Crystal & Space group & Theory & DOS(EF) (with SOC) [per eV per atom] \\
\hline
Y2PtAu3 & Pmm2 & r2SCAN meta-GGA & 0.64 \\